formula & space group & case & method & remark & ⁷⁵As NQCC [MHz] & asymmetry parameter η \\
\hline
zinc-blende GaAs & F-43m & Pd substituting for Ga, charge -1, spin 1, about C3v symmetry, nucleus: As with 4 Ga at 2.45 to 2.47 Å, 6.18 Å from the atom with the most spin, mean of 6 alike & HSE06 & the ground state is unsure; sensitive to the k-mesh; rough, as it's sensitive to the k-mesh & -7.30 & 0.48 \\